| Crystal | System | Functional | Remark | O 1s BE (vs. E_vac of the adsorbate-free surface, one-point calibration to experiment) [eV] | O 1s binding energy shift relative to the substrate peak [eV] |
|---|---|---|---|---|---|
| OH-terminated α-cristobalite SiO2(101) bearing 4.9 single Si–OH groups per square nanometer | O atom (in C7H9O2Si; bonded to C and Si; accepting an H bond from O) of the adsorbed product of the step O-SiPh(OMe)2* + H2O → O-SiPh(OH)(OMe)* + MeOH (earlier: SiPh(OMe)3 binds at O-H and loses OMe as MeOH), surface concentration Γ = 0.61 nm⁻² | HSE06 ΔSCF on r2SCAN+rVV10 geometries | its lab check passed, but had no case like this; the product may have lower forms | 537.98 | 0.03 |